Simulation summary

* A-site-ordered perovskite YCu3Fe4O12, element: O: r²SCAN+U O vacancy formation energy E_vac at the surface -0.06 eV
* Al2GeO5 (space group C2/c), (31-4) surface: r2SCAN surface energy γ 1.55 J/m2
* hexagonal Ti2Re3Al (space group P6_3/mmc, No. 194): r2SCAN B0 232 GPa
* monoclinic Bi23CmSe30S6 (space group Cm, No. 8): r²SCAN+rVV10 calculated band gap 0.47 eV